Simulation summary

CrLaS₃ (space group R3̄) by hybrid DFT (HSE06) -> computed VBM–CBM gap 1.41 eV
CuAuSb₂O₂Se₂ (space group P4̄m2) by sX-LDA -> computed VBM–CBM gap 0.45 eV
AgTi (space group P4/mmm) by DFT (PBEsol) -> Debye temperature Θ_D from the average sound velocity 297.3 K
BaTa4O6 (space group P4/mmm) by SevenNet-0 (machine-learned potential) (remark: without LO-TO splitting) -> highest Γ-point phonon frequency 485 cm⁻¹
TaC (space group P6₃mc), on the lattice of TaN by DFT (r2SCAN) (remark: doubtful) -> average v_F 4.145 10⁵ m/s
RuCo4Ir3 (space group Pmmm) by MACE-MPA-0 (machine-learned potential) -> VRH shear modulus G 160.5 GPa, VRH-averaged elastic modulus E 404.1 GPa, Poisson's ratio ν_H in the Hill approximation 0.259, v_L (polycrystal) 5.755 km/s, isotropic aggregate V_S 3.282 km/s, Debye temperature Θ_D from the average sound velocity 465.2 K
RuPN (space group Cm) by PET-OMat-S (machine-learned potential) -> VRH shear modulus G 143.4 GPa, VRH-averaged elastic modulus E 355.9 GPa, ω_max(Γ) of the simulation cell 740.8 cm⁻¹, energy relative to the ordered Pmn21 structure 50.92 meV atom⁻¹, Poisson's ratio ν_H in the Hill approximation 0.241, v_L (polycrystal) 7.795 km/s
PbNb₅ (space group Cmmm), +0.5% biaxial strain in the (010) plane by r²SCAN+SOC -> computed VBM–CBM gap 0.00 eV